Compound; Symmetry; Theory; Main component Vzz of the EFG tensor at Ba [×10²¹ V/m²]; Asymmetry parameter η of the Ba EFG tensor; Absolute value of eQV_zz/h at the barium nucleus [MHz]; Highest Ba NQR frequency [MHz]; Main component Vzz of the EFG tensor at C [×10²¹ V/m²]; Asymmetry parameter η of the C EFG tensor
Ba2(CO3)F2; Pbcn; DFT (r2SCAN); 8.52; 0.54; 48.6; 25.5; 3.07; 0.02